Simulation summary

## AgCuCdSnSe₄ (I-4, no. 82)
HSE06 + spin-orbit coupling results
undoped Seebeck coefficient (300 K): -719 μV/K
undoped Seebeck coefficient (600 K): -360 μV/K
undoped Seebeck coefficient (900 K): -232 μV/K

## SrZrSe3 (Pnma)
r²SCAN + spin-orbit coupling results
remark: The undoped crystal's own electrons and holes change the coefficient by 10 μV/K or more up to 10¹⁸ per cm³ at 600 K and up to 10¹⁹ at 900 K, and the second set's often at heavier doping and lower temperature too. Those values hang on the gap, and on giving electrons and holes the same relaxation time. r2SCAN usually makes a gap too narrow. HSE06 gives these bands a gap of 0.69 eV
undoped Seebeck coefficient (c, 900 K): -13 μV/K

## BaCa2Sb2 (P-3m1)
r²SCAN + spin-orbit coupling results
remark: The undoped crystal's own electrons and holes change the coefficient by 10 μV/K or more up to 10¹⁸ per cm³ at 900 K, and the second set's often at heavier doping and lower temperature too. Those values hang on the gap, and on giving electrons and holes the same relaxation time. r2SCAN usually makes a gap too narrow. HSE06 gives these bands a gap of 1.62 eV
undoped Seebeck coefficient (a, 600 K): -874 μV/K
undoped Seebeck coefficient (c, 600 K): -177 μV/K

## LiBeP (P4/nmm)
HSE06 + spin-orbit coupling results
undoped Seebeck coefficient (c, 900 K): 140 μV/K

## AgAl3As2Te2 (P-4m2)
r²SCAN + spin-orbit coupling results
remark: The undoped crystal's own electrons and holes change the coefficient by 10 μV/K or more up to 10¹⁸ per cm³ at 900 K, and the second set's often at heavier doping and lower temperature too. Those values hang on the gap, and on giving electrons and holes the same relaxation time. r2SCAN usually makes a gap too narrow. HSE06 gives these bands a gap of 1.46 eV
undoped Seebeck coefficient (c, 600 K): 236 μV/K

## BaSn₂O₃ (C2/c, no. 15)
r²SCAN + spin-orbit coupling results
undoped Seebeck coefficient (best conducting, 600 K): 860 μV/K
undoped Seebeck coefficient (second, 600 K): -899 μV/K
undoped Seebeck coefficient (third, 600 K): -437 μV/K

## Al6Ge5 (R-3c)
r²SCAN + spin-orbit coupling results
remark: The undoped crystal's own electrons and holes change the coefficient by 10 μV/K or more up to 10¹⁸ per cm³ at 600 K and up to 10¹⁹ at 900 K, and the second set's often at heavier doping and lower temperature too. Those values, of which some even have their sign reversed, hang on the gap, and on giving electrons and holes the same relaxation time. r2SCAN usually makes a gap too narrow. HSE06 gives these bands a gap of 0.78 eV
undoped Seebeck coefficient (a, 300 K): -122 μV/K

## Ca₃BN₃ (P4/mmm, no. 123)
HSE06 + spin-orbit coupling results
undoped Seebeck coefficient (a, 600 K): -5 μV/K
undoped Seebeck coefficient (c, 600 K): -1202 μV/K

## Bi₂Se₂S (R-3m, no. 166)
HSE06 + spin-orbit coupling results
undoped Seebeck coefficient (a, 900 K): -74 μV/K

## NiSi₆₄ (P-43m, no. 215)
r²SCAN + spin-orbit coupling results
remark: The undoped crystal's own electrons and holes change the coefficient by 10 μV/K or more up to 10¹⁸ per cm³ at 600 K and up to 10¹⁹ at 900 K, and the second set's often at heavier doping and lower temperature too. Those values, of which some even have their sign reversed, hang on the gap, and on giving electrons and holes the same relaxation time
undoped Seebeck coefficient (300 K): 4 μV/K
undoped Seebeck coefficient (600 K): -13 μV/K
undoped Seebeck coefficient (900 K): -58 μV/K

## Bi3CuS5 (C2/m)
HSE06 + spin-orbit coupling results
undoped Seebeck coefficient (third, 900 K): -19 μV/K

## AgAuCl₄ (silver tetrachloroaurate) (C2/c, no. 15)
r²SCAN + spin-orbit coupling results
remark: The undoped crystal's own electrons and holes change the coefficient by 10 μV/K or more up to 10¹⁸ per cm³ at 600 K and up to 10¹⁹ at 900 K, and the second set's often at heavier doping and lower temperature too. Those values, of which some even have their sign reversed, hang on the gap, and on giving electrons and holes the same relaxation time. r2SCAN usually makes a gap too narrow. HSE06 gives these bands a gap of 1.83 eV
undoped Seebeck coefficient (third, 900 K): 172 μV/K

## TlCuHfSe3 (Cmcm)
r²SCAN + spin-orbit coupling results
remark: The undoped crystal's own electrons and holes change the coefficient by 10 μV/K or more up to 10¹⁸ per cm³ at 600 K and up to 10¹⁹ at 900 K, and the second set's often at heavier doping and lower temperature too. Those values hang on the gap, and on giving electrons and holes the same relaxation time. r2SCAN usually makes a gap too narrow. HSE06 gives these bands a gap of 1.19 eV
undoped Seebeck coefficient (b, 300 K): -1095 μV/K
undoped Seebeck coefficient (c, 300 K): 780 μV/K

## SnAs₄Se₇ (P-3m1, no. 164)
r²SCAN + spin-orbit coupling results
remark: The undoped crystal's own electrons and holes change the coefficient by 10 μV/K or more up to 10¹⁸ per cm³ at 300 K, up to 10¹⁹ at 600 K and up to 10²⁰ at 900 K, and the second set's often at heavier doping and lower temperature too. Those values, of which some even have their sign reversed, hang on the gap, and on giving electrons and holes the same relaxation time. r2SCAN usually makes a gap too narrow. HSE06 gives these bands a gap of 0.42 eV
undoped Seebeck coefficient (900 K): -57 μV/K

## Bi₂Sn₂Se₅ (P-3m1, no. 164)
HSE06 + spin-orbit coupling results
undoped Seebeck coefficient (a, 300 K): -5 μV/K
undoped Seebeck coefficient (a, 900 K): 44 μV/K

## Dion–Jacobson layered perovskite CsBa₂Nb₃O₁₀
r²SCAN + spin-orbit coupling results
undoped Seebeck coefficient (900 K): -726 μV/K

## ZrAs2 (Pnma)
r²SCAN + spin-orbit coupling results
remark: The undoped crystal's own electrons and holes change the coefficient by 10 μV/K or more up to 10²⁰ per cm³ at 300 K, up to 10²¹ at 600 K and up to 10²¹ at 900 K, and the second set's often at heavier doping and lower temperature too. Those values, of which some even have their sign reversed, hang on the overlap, and on giving electrons and holes the same relaxation time. r2SCAN can close a real gap. HSE06 gives these bands no gap
undoped Seebeck coefficient (b, 300 K): 11 μV/K

## Ca₄SiN₄ (P2₁/c, no. 14)
r²SCAN + spin-orbit coupling results
remark: The holes are so heavy that they may hop rather than move in bands, which the calculation assumes
undoped Seebeck coefficient (best conducting, 900 K): -944 μV/K
undoped Seebeck coefficient (second, 900 K): -974 μV/K
undoped Seebeck coefficient (third, 900 K): -926 μV/K

## WS₂ (tungsten disulphide) (P-6m2, no. 187)
r²SCAN + spin-orbit coupling results
remark: The undoped crystal's own electrons and holes change the coefficient by 10 μV/K or more up to 10¹⁸ per cm³ at 900 K, and the second set's often at heavier doping and lower temperature too. Those values hang on the gap, and on giving electrons and holes the same relaxation time. r2SCAN usually makes a gap too narrow. HSE06 gives these bands a gap of 1.59 eV
undoped Seebeck coefficient (a, 600 K): -169 μV/K
undoped Seebeck coefficient (c, 600 K): -267 μV/K
undoped Seebeck coefficient (c, 900 K): -161 μV/K

## La₂BiO₅ (P2₁/c, no. 14)
HSE06 + spin-orbit coupling results
undoped Seebeck coefficient (600 K): -6 μV/K

## TeSe2 (R-3m)
HSE06 + spin-orbit coupling results
undoped Seebeck coefficient (c, 300 K): -108 μV/K

## ScAs₃S₆ (P2₁/m, no. 11)
r²SCAN + spin-orbit coupling results
remark: The undoped crystal's own electrons and holes change the coefficient by 10 μV/K or more up to 10¹⁸ per cm³ at 600 K and up to 10¹⁹ at 900 K, and the second set's often at heavier doping and lower temperature too. Those values, of which some even have their sign reversed, hang on the gap, and on giving electrons and holes the same relaxation time. r2SCAN usually makes a gap too narrow. HSE06 gives these bands a gap of 1.25 eV
undoped Seebeck coefficient (third, 600 K): 27 μV/K

## Ba₃ZnON₂ (P4/mmm, no. 123)
HSE06 + spin-orbit coupling results
undoped Seebeck coefficient (a, 600 K): 147 μV/K

## Ga₂SnSe₄ (Cccm, no. 66)
HSE06 + spin-orbit coupling results
undoped Seebeck coefficient (a, 900 K): -686 μV/K
undoped Seebeck coefficient (b, 900 K): 262 μV/K
undoped Seebeck coefficient (c, 900 K): 216 μV/K